Calculated properties

[HSE06 on r2SCAN geometries] amorphous indium-gallium oxide (1:5 In:Ga), Ga atom (bonded to 5 O; 3.74 Å from the defect) at an O vacancy (charge +2; the missing O was bonded to 1 In and 2 Ga; nearest metals Ga at 1.7 Å, Ga at 2.3 Å, In at 2.5 Å, Ga at 3.0 Å and Ga at 3.2 Å) (remark: such values missed their lab check; a learned potential made the glass): quadrupole coupling C_Q of ⁷¹Ga = 16.3 MHz
[DD-PBE0 on HSE06 geometries] beta-silicon nitride, Rh incorporated on the Si sublattice, charge 0, spin 1/2, about Cs symmetry, nucleus: N with 2 Si at 1.69 to 1.71 Å and 1 Rh at 1.95 Å, 1.95 Å from the atom with the most spin, mean of 2 alike: isotropic ¹⁴N hyperfine coupling a = 6.86 MHz, axial ¹⁴N hyperfine coupling b (A∥ = a + 2b) = 5.52 MHz, quadrupole coupling eQVzz/h of ¹⁴N = -2.79 MHz, net spin on the atom (in its Voronoi cell) = 0.091 electrons
[CCSD(T)//ωB97X-D3(BJ)] the gas-phase abstraction Ta(CH3)3Cl2 + GeH3 → Ta(CH3)3Cl + GeH3Cl (remark: the same calculation in ωB97M-V missed its lab check on transition metals' reaction enthalpies; strong spin-orbit coupling is left out): reaction enthalpy at 298 K = 21.0 kJ/mol
[r2SCAN+rVV10] polar Pca2₁ phase of HfO2 with 12.5 cat.% Sc and 6.25 cat.% Mo, cell and ions relaxed to zero stress, single Hf26Sc4Mo2O64 SQS cell, single-domain state, 1 along the long axis, 3 along P measured from the fluorite phase (remark: not checked against measurements): elastic constant C11 = 339 GPa, elastic constant C22 = 378 GPa, elastic constant C33 = 384 GPa, elastic constant C23 = 119 GPa, elastic constant C13 = 93 GPa, elastic constant C12 = 123 GPa
[r2SCAN on HSE06 geometries] cubic gallium(III) phosphide, complex formed by Te incorporated on the P sublattice and a Ga-site vacancy, charge -1, spin 1/2, about Cs symmetry, nucleus: Te with 3 Ga at 2.60 to 2.63 Å, part of the defect, 3.59 Å from the atom with the most spin (remark: rough, as it's sensitive to the k-mesh; the isotropic part lacks core polarization; in a test radical the isotropic part was over 25% off the all-electron value): isotropic ¹²⁵Te hyperfine coupling a = -73.1 MHz, axial ¹²⁵Te hyperfine coupling b (A∥ = a + 2b) = -12.3 MHz
[rev-vdW-DF2] CoCl2_ads + H_ads → CoCl_ads + HCl_ads on mixed Co/Si-terminated CoSi(100) pre-covered with 15.4 H per nm², 1.17 nm² surface supercell (remark: this method missed its lab check on clean surfaces' barriers; no saddle, and the path may rise further): energy of the proposed path's top above the separately adsorbed reactants = 1.44 eV
[ωB97M-V/C-PCM//B3LYP-D4] Al–O bond cleavage in Al(OH)2(H2O)-OAl(OH)2(H2O) (Al2O3 cluster model) by HO2⁻ in aqueous solution with the anion's O–O bond left intact, 3 extra explicit H2O, [etchant] = 1 M, incoming ligand coordinates to the metal first (remark: this method missed its lab check; the metal has fewer neighbors than in many solids, so may react far more easily than its film; the metal may hold too few waters; ωB97M-V's barriers on metals are below measured ones; forms with a further bridge, which can be much lower, were left out): Gibbs energy barrier at 25 °C (largest rise from the reactants or any minimum reached first) = 42.6 kJ/mol, log10 of the Eyring rate per bond in s⁻¹ (25 °C, 1 mol/L of etchant) = 5.3
[GGA-PBEsol] α-cristobalite SiO2(101) surface with 4.9 single silanol groups per nm², band of the Hf-O stretch of OH bonded to Hf (mixed with the bend of OH bonded to Hf; the 2nd highest in wavenumber of 3 such; one mode per cell) at the reacting site before the step Hf-O-H* + GaMe3 → Hf-O-GaMe2* + CH4 (earlier: HfCl4 binds at O-H and loses Cl as HCl, then H2O replaces the grafted group's Cl with OH, releasing HCl (three times)), 1.6 nm² supercell (remark: such values missed their lab check in r2SCAN+rVV10; less sure, as it couples to atoms that were held): harmonic wavenumber = 617 cm-1
[PBEsol on r2SCAN geometries] gold (Au) (Fm-3m, #225), dissolved K (remark: the same calculation in r2SCAN missed its lab check on differences between solutes): equilibrium activation energy of diffusion by vacancies, from its most stable site = 0.88 eV
[HSE06 hybrid DFT] germanium-I, complex formed by the vacancy and a H interstitial, at the measured lattice, charge -2, spin 1/2, about Cs symmetry, nucleus: Ge with 4 Ge at 2.45 to 2.46 Å, 4.27 Å from the atom with the most spin, mean of 2 alike (remark: probably depends on the cell's size; sensitive to the k-mesh; the isotropic part lacks core polarization): principal ⁷³Ge hyperfine value (smallest in size) = -2.86 MHz, principal ⁷³Ge hyperfine value (middle in size) = -2.96 MHz, principal ⁷³Ge hyperfine value (largest in size) = -6.55 MHz
[r2SCAN+rVV10] 5-atom rhenium cluster supported on the bare (10-10) surface of wurtzite ZnO, minimum-energy configuration found, non-reacted with the surface (remark: this method missed its lab check; rests on an intact structure that is metastable against reacting with the surface): binding energy per atom against isolated adatoms (positive if bound) = 2.86 eV, energy to detach one atom as an isolated adatom = 3.72 eV, energy per atom relative to the bulk metal = 2.94 eV, binding energy per atom against free atoms (positive if bound) = 5.02 eV, energy to split into adsorbed clusters of 3 and 2 atoms = 4.48 eV
[harmonic transition-state theory on rev-vdW-DF2] scission of surface-bound CH3C(C)(O)O into surface-bound CH3C(O)O and a carbon adatom on Ir(100) (remark: this method missed its lab check on barriers): log10 of the forward rate constant in s⁻¹ (200 °C) = 9.4, log10 of the forward rate constant in s⁻¹ (300 °C) = 10.1, log10 of the forward rate constant in s⁻¹ (400 °C) = 10.6, log10 of the backward rate constant in s⁻¹ (300 °C, per site at unit coverages) = -4.4
[r2SCAN ΔSCF on r2SCAN+rVV10 geometries] bare monoclinic HfO2(-111), Cl atom (in Cl2Si; bonded to Si, and to Hf of the surface) of the adsorbed product of the step SiCl3* → SiCl2* + Cl* (earlier: Si2Cl6 dissociates at its bond to SiCl3; SiCl3 = trichlorosilyl), coverage 0.76 per nm² (remark: not checked against measurements; the product may have lower forms): core-level Cl 2p3/2 binding-energy shift (relative to Cl bonded to Si in gaseous Si2Cl6) = -1.00 eV, initial-state part of the Cl 2p3/2 shift (relative to Cl bonded to Si in gaseous Si2Cl6) = 0.15 eV, final-state (screening) part of the Cl 2p3/2 shift (relative to Cl bonded to Si in gaseous Si2Cl6) = -1.15 eV
[LAK on r2SCAN geometries] amorphous InGaZnO_x (In/Ga/Zn molar ratio 1/3/6), O atom (bonded to 2 Ga and 1 Zn; 3.17 Å from the defect) at an O vacancy (charge +2; the missing O was bonded to 1 Ga and 3 Zn; nearest metals Zn at 2.0 Å, Zn at 2.1 Å, Zn at 2.1 Å, Ga at 2.5 Å and Zn at 3.2 Å) (remark: such values missed their lab check; a learned potential made the glass): quadrupole coupling C_Q of ¹⁷O = 4.77 MHz
[r2SCAN meta-GGA] hafnium disilicide (HfSi2) (Cmcm, #63), free-standing 1.82 nm thick (001) film, at 300 K, for charge transport in the [1-10] direction in a slab of 10 atomic planes (remark: not checked against measurements): ballistic conductance per width = 4.44 G₀/nm, ballistic conductance per cross-sectional area = 0.189 ×10¹⁵ S/m², ratio to the bulk's ballistic conductance per area = 0.779, ratio to the bulk's conductivity (at the same constant relaxation time) = 0.550
[r2SCAN+rVV10//rev-vdW-DF2] reaction Cu(hfac)(cod)(g) + 1/2 [AlCl3]2(g) + 10 H2(g) → CuAl(s) + cod(g) + CH3CCH(g) + C2H4(g) + 3 HCl(g) + 2 H2O(g) + 6 HF(g), cod: 1,5-cyclooctadiene, hfac: hexafluoroacetylacetonate (remark: this method missed its lab check, putting depositions too far uphill): electronic reaction energy = 0.77 eV, reaction free energy with each gas at 1 bar (200 °C) = -1.11 eV, reaction free energy with each gas at 1 bar (300 °C) = -1.73 eV, reaction free energy with each gas at 1 bar (400 °C) = -2.31 eV
[RPBE ΔSCF on r2SCAN+rVV10 geometries] adsorbate-free W (110) facet, O atom (in C4H10O2P; bonded to P, and to W of the surface; accepting an H bond from O) of reacted BuPO3H2 (split into C4H10O2P (on W) and OH (on W)), areal coverage of 0.67 per square nanometer (remark: its lab check passed, but had no case like this; other products may be lower): core-level O 1s binding energy (from the Fermi level, calibrated to one measured line) = 530.93 eV
[HSE06 hybrid DFT] cubic yttria (Ia-3, #206), complex formed by Ca incorporated on the Y sublattice and Hf incorporated on the Y sublattice, lowest formation energy configuration for each q (remark: not checked against measurements): relaxation volume (charge -1, Fermi level at the valence band top) = -2.4 Å³, relaxation volume (charge -1, Fermi level at the conduction band bottom) = -7.0 Å³
[ωB97M-V with measured sublimation enthalpies and rev-vdW-DF2's formation energy of the solid] reaction Ti(CH3)Cl3(g) + 2 SiH3N(CH3)2(g) → TiSi2(s) + 2 CH3NCH2(g) + 2 H2(g) + CH4(g) + 3 HCl(g) (remark: this method missed its lab check): reaction enthalpy at 298 K = 2.95 eV
[r2SCAN meta-GGA] amorphous InGaZnO_x (In/Ga/Zn molar ratio 1/1/4), Zn atom (bonded to 4 O; 3.76 Å from the defect) at an O vacancy (charge 0; the missing O was bonded to 2 In and 2 Zn; nearest metals In at 1.5 Å, Zn at 1.8 Å, Zn at 2.2 Å, Ga at 3.0 Å and In at 3.1 Å) (remark: such values missed their lab check; a learned potential made the glass): quadrupole coupling C_Q of ⁶⁷Zn = 19.5 MHz, field-gradient asymmetry η = 0.03
[r2SCAN ΔSCF on r2SCAN+rVV10 geometries] surface-hydroxylated m-ZrO2(-111) (4.5 OH_br/nm²), Zr atom (in C7H12NZr; bonded to H, N and 5 C, and to 2 O of the surface) of the adsorbed product of the step O-Zr(C5H5)(NMe2)2* → O-ZrH(C5H5)(NMe2)* + MeN=CH2 (earlier: ZrCp(NMe2)3 binds at O-H and loses NMe2 as HNMe2), areal coverage of 0.75 per square nanometer (remark: its lab check passed, but had no case like this; its calibration, in a metal, may not carry over; the product may have lower forms; less sure for a transition metal in a compound): core-level Zr 3d5/2 binding energy (from the vacuum level of the adsorbate-free surface, calibrated to one measured line) = 185.42 eV
[HSE06 hybrid DFT] hexagonal boron nitride, complex formed by Al incorporated on the B sublattice and C incorporated on the B sublattice, at the measured lattice, charge 0, spin 1/2, about C1 symmetry, nucleus: B with 3 N at 1.42 to 1.48 Å, 2.49 Å from the atom with the most spin: quadrupole coupling eQVzz/h of ¹¹B = 3.34 MHz, field-gradient asymmetry η = 0.07, net spin on the atom (in its Voronoi cell) = 0.056 electrons, net s spin on the atom (in its PAW sphere) = 0.002 electrons, net p spin on the atom (in its PAW sphere) = 0.029 electrons
[r2SCAN meta-GGA] amorphous In-Ga-Zn oxide (In:Ga:Zn = 5:1:6), 13 O atoms (those within 4 Å of the defect) at an O vacancy holding one H (charge +1; as H on metal; the missing O was bonded to 3 In and 1 Zn; nearest metals Zn at 2.0 Å, In at 2.3 Å, In at 2.4 Å, In at 2.8 Å and In at 2.8 Å) (remark: not checked against measurements; a learned potential made the glass; without the cell's charged background, about 0.2 eV higher per unit of positive charge): mean initial-state O 1s binding-energy shift (relative to the same atoms without the defect) = 0.04 eV
[HISS] In substituting for Hf near the a-HfO2/a-InGa3Zn2O8 interface, 2.2 Å from interface 2 in a-HfO2, coordinated by 6 O (remark: one site in one model; a metastable level in HSE06; involves a charge at which the stack's own anions bond to each other; the same calculation in HSE06 missed its lab check): transition level above valence band of amorphous InGa3Zn2O8 (+1/0) = 1.95 eV
[r2SCAN meta-GGA] ordered Hf0.5Zr0.5O2 (Pc, #7), complex formed by Sc incorporated on the Hf sublattice and Y incorporated on the Hf sublattice, polar orthorhombic phase, Hf and Zr in alternate (001) planes, charge 0, atom: Sc with 7 O at 2.09 to 2.44 Å, part of the defect: Bader charge of Sc (ground state) = 2.11 e
[CCSD(T)//ωB97X-D3(BJ)] gas-phase electron-impact dissociative ionization CoI(CO)3 + e⁻ → CO⁺ + CoI(CO)2 + 2e⁻ (remark: not checked against measurements; some of this molecule's thresholds have a large triples correction; a ground state's spin is unsure): thermochemical threshold energy at 0 K = 15.10 eV
[B3LYP-D4/C-PCM] transition state in the aqueous cleavage of the Ge-Ge bond of Ge(GeH3)(OH)2-GeH3 (a cluster model of germanium) by HF, no further explicit waters, etchant at 1 mol/L, direct path with no adduct; at this point: Ge-F forms, Ge-Ge breaks and H transfer: Ge-Ge distance (bond to the leaving group) = 2.817 Å, magnitude of the imaginary frequency = 966 cm-1, Ge-F distance (forming bond) = 2.472 Å, angle between the forming bond and the bond to the leaving group = 72 degrees
[r2SCAN+rVV10] GaN (10-10) face with all top gallium sites singly occupied by OH and all top nitrogen sites singly occupied by hydrogen, surface O atom (bonded to H and Ga, and to Hf of the adsorbate; donating an H bond to O; level with the adsorbate-free surface's top heavy atom) beside reacted Hf(NMe2)4 (split into C6H18HfN3 (on O) and C2H7N (with H from the slab, with no bond to the surface)), areal coverage of 1.01 per square nanometer (remark: other products may be lower): bond length O-H = 0.97 Å, bond length O-Ga = 1.85 Å, bond length O-Hf (to the adsorbate) = 2.39 Å, hydrogen-bond length from H to its acceptor (donated to O) = 2.29 Å
[RPBE on r2SCAN geometries] Si(111), with one H on each top Si atom, after 7.8 exchanges per nm² of H for F, one impact of a neutral 25 eV Ar atom, incident along the normal, on a line that passes 1.72 Å from F 1.6 Å above the top and 1.72 Å from Si at the top, slab at 0 K (remark: not checked against measurements; the slab is thin for this impact; one trajectory, not a mean): lasting energy change (of the relaxed slab and whatever left it, at rest, over the untouched slab and the free projectile) = 6.90 eV
[rev-vdW-DF2] MoO2Br2 adsorbed on Mo(110) precovered with 10.7 CO per nm², 1.12 nm² cell (remark: it may split as it lands): net Bader charge on the adsorbate = -1.09 e, work function change on adsorption = -0.29 eV, highest harmonic wavenumber of the adsorbate = 544 cm-1
[GGA-PBEsol] anion-site S-doped P21/c monoclinic ZrO2 at 6.25% of anion sites, no external stress, supercell composition Zr32O60S4 (remark: not checked against measurements): energy relative to the polar Pca21 phase = -68.1 meV per formula unit
[TASK on r2SCAN geometries] cubic ZnS (F-43m) containing 8.0×10²⁰ cm⁻³ substitutional In on Zn sites (3.12% site fraction), periodic neutral impurities, r2SCAN lattice of the undoped host, spin-orbit coupling neglected (remark: not checked against measurements; one dopant per cell can't show mixed charge states): number of free carriers per dopant in the host's bands = 0.00